- Mo(110) (clean surface), inhibitor layer of 1,3-diisopropylimidazol-2-ylidene (bound by IiPr → C9H15N2* + ½ H2), 1.54 nm² cell: RPBE//r2SCAN+rVV10 (remark: r2SCAN+rVV10 missed its lab check on layers' densities and losses) reaction energy per added molecule from 0 to 0.7 per nm² -0.87 eV, reaction energy per added molecule from 0.7 to 1.3 per nm² -0.39 eV, reaction energy per added molecule from 1.3 to 2 per nm² 1.70 eV